{"compound": "cubic boron nitride", "method": "optB88-vdW", "transverse optical phonon frequency at the Γ point [cm^-1]": 1023, "experimental value": "zone-centre TO phonon 1065 cm⁻¹ (zincblende, 298 K, Raman microprobe)"}
{"compound": "cubic barium zirconate", "space_group": "Pm3̄m, #221", "method": "BEEF-vdW", "remark": "the highest polar mode's", "transverse optical phonon frequency at the Γ point [cm^-1]": 467}
{"compound": "cubic BAs", "space_group": "F-43m", "method": "vdW-DF3-opt2", "transverse optical phonon frequency at the Γ point [cm^-1]": 681, "experimental value": "zone-centre TO phonon 704 cm⁻¹ (zincblende, 11B-dominated mode in natural-isotope BAs, no LO-TO splitting observed, Raman spectroscopy)"}
{"compound": "beta-Bi₂Mo₂O₉", "method": "RPBE", "remark": "the highest polar mode's", "transverse optical phonon frequency at the Γ point [cm^-1]": 915}
{"compound": "pyrochlore lanthanum hafnate", "space_group": "Fd3̄m, #227", "method": "r2SCAN+D4", "remark": "the highest polar mode's", "transverse optical phonon frequency at the Γ point [cm^-1]": 500}
{"compound": "cubic aluminum phosphide", "method": "PBEsol", "transverse optical phonon frequency at the Γ point [cm^-1]": 434, "experimental value": "zone-centre TO phonon 439.4 cm⁻¹ (zincblende, single crystal)"}
{"compound": "rocksalt lithium bromide", "space_group": "Fm3̄m, #225", "method": "vdW-DF-cx", "transverse optical phonon frequency at the Γ point [cm^-1]": 189, "experimental value": "zone-centre TO phonon 170.9 cm⁻¹ (300 K)"}
{"compound": "tetragonal potassium bifluoride", "method": "RPBE", "remark": "the highest polar mode's", "transverse optical phonon frequency at the Γ point [cm^-1]": 1322}